With HSE06-D3(BJ)//r²SCAN+rVV10, we obtain for the reaction O-H* + Si2H6 → O-SiH3* + SiH4 on amorphous HfO2 with 6.7 OH/nm² (1.19 nm² cell) (remark: r2SCAN+rVV10 missed its lab check on barriers; one patch of a glass that a learned potential made) an E_TS − E_IS, with the adsorbed state as initial state (IS) of 0.95 eV and a transition-state energy referenced to the reactants at infinite separation of 0.16 eV.